Crystal & Case & Functional & Mo–ligand phosphoryl O Wiberg bond index & Lowest Wiberg bond index (WBI) among the molybdenum–oxo bonds & Highest Mo–oxo Wiberg bond order \\
\hline
aqueous [MoO3(HPO4)]²⁻ ion & tetrahedral, singlet, ligand bound by 1 phosphoryl O, protonated at phosphoryl O; ligand, in any protonation state: phosphate & ωB97M-V/SMD//B3LYP-D4 with no outer waters & 0.64 & 1.50 & 1.51 \\